Simulation summary

## WMoSe4, sheet, +1.5% uniaxial strain in its plane, at right angles to a shortest lattice vector
MACE-MPA-0 (machine-learned potential) results
energy difference ΔE with respect to the unstrained lattice: 2.356 meV/atom
2D uniaxial stress σ (positive in tension): 1.558 N/m

## Sn2Si2Ge3C [Cm]
DFT (PBE) results
lattice constant a: 14.81 angstrom
b-axis length: 3.881 angstrom
cell length c: 6.950 angstrom
ρ_calc: 4.918 g/cm³
avg. NN distance r_NN: 2.293 angstrom
conventional unit-cell parameter β: 117.7 °

## BaCd2PAs [P4mm]
WC results
conduction-band effective mass: 0.21 m_0

## NaTaN2 [R-3m], (0001) biaxial strain, ε = +4.5%
DFT (PBEsol) results
perpendicular strain ε_⊥ along the (0001) normal: -1.746 %

## Na3GdCl6 [R-3]
PBE+U results
volume: 28 Å3/atom

## FePb2TaO6 [Fm-3m]
r2SCAN meta-GGA results
remark: not the ground state; doubtful: it includes the strain energy of another functional's geometry
E_form: -2.1 eV per atom

## RuTiS4 [Cmmm]
r2SCAN meta-GGA results
computed electronic band gap: 0.0 eV

## diamond cubic Si [Fd-3m]
HSE03 results
computed min. direct gap: 3.154 eV
experiment: smallest direct gap = 3.48 eV

## Cd3SeTe2 [P3m1], at 4.5 GPa
DFT-LDA results
ΔV/V: -7.350 %

## K2HgO2 [I4/mmm], uniaxial [110] strain of -0.5%
PBE+SOC results
energy difference ΔE with respect to the unstrained lattice: 0.103 meV/atom
uniaxial normal stress (compression negative): -0.309 GPa

## VBr3, sheet, +1.5% biaxial strain in its plane
MACE-MPA-0 (machine-learned potential) results
energy difference ΔE with respect to the unstrained lattice: 2.142 meV/atom
mean normal membrane stress (tension positive): 0.469 N/m

## TiO2 [C2221]
DFT (PBEsol) results
computed electronic band gap: 3.3 eV
experiment: TiO2 (phase not stated): band gap = 3.0 eV (298 K)

## In2AlP3 [P3m1]
DFT (PBE) results
volume: 24 Å3/atom

## CuFeSeTe [Pmm2], -1.6% biaxial strain in the (001) plane
rev-vdW-DF2 results
maximum local spin moment: 2.782 μ_B
energy difference ΔE with respect to the unstrained lattice: 2.651 meV/atom
average in-plane stress (tensile positive): -1.112 GPa

## CuPt-ordered InGaSb2
PBE+D3(BJ) results
lowest q = 0 optical phonon frequency ν_opt (minus sign if imaginary): 32.17 cm-1

## CrO [P42/mmc]
DFT (PBEsol) results
remark: doubtful
hole effective mass (harmonic mean over directions): 6.073 m_0

## WS3 [P6/mmm], at 3 GPa
SevenNet-0 (machine-learned potential) results
volume: 26 Å3/atom

## ZrWC2 [P4/mmm]
PET-OMat-S (machine-learned potential) results
E_form: -0.3 eV per atom

## B4N3P [R-3m]
PBE+D3(BJ) results
computed electronic band gap: 2.4 eV

## K5NaSe3 [P-62m]
HSE06@PBE results
computed electronic band gap: 2.0 eV

## hexagonal K3Bi [P63/mmc], using the K3Sb cell parameters
revPBE results
lowest q = 0 optical phonon frequency ν_opt (minus sign if imaginary): 28.59 cm-1

## Al4Sb3As [Amm2]
PBE+D2 results
hole effective mass (harmonic mean over directions): 0.159 m_0

## Hf2VSnSe8 [P-3m1], [11-20]–[1-100] shear strain: +4.5%
PBE+D3(BJ) results
magnetic moment: 0.1 μ_B/atom

## SrBa2F6 [P-3m1]
DFT (PBEsol) results
G_H: 27.21 GPa
E_Hill: 71.57 GPa
C11: 98.71 GPa
C12: 47.24 GPa
C13: 46.55 GPa

## zinc-blende InP, (001) biaxial strain, ε = -1.2%
DFT (PBEsol) results
computed electronic band gap: 0.6 eV
experiment: unstrained InP (cubic (-43m), F-43m): band gap = 1.35 eV

## GaAl2B3N6 [P3m1]
HSEsol results
computed electronic band gap: 4.8 eV

## LaCr2Tl2Al8 [Cmcm]
DFT (PBE) results
volume: 19 Å3/atom

## Al3P2As [Imm2], +2% uniaxial strain along [001], other dimensions held
GFN1-xTB (tight binding) results
energy difference ΔE with respect to the unstrained lattice: 2.657 meV/atom
uniaxial normal stress (compression negative): 1.959 GPa

## YScIn2N4 [Fmmm]
DFT (PBE) results
volume: 13 Å3/atom

## Ag3In5 [Amm2]
PET-OMat-S (machine-learned potential) results
E_form: 0.0 eV per atom

## Cu2TlInSe4 [I-4], -1.2% uniaxial strain along [001]
DFT (PBE) results
energy difference ΔE with respect to the unstrained lattice: 0.413 meV/atom
uniaxial normal stress (compression negative): -0.378 GPa

## Sc4AlN5 [R-3m]
DFT (PBE) results
bulk modulus B: 206 GPa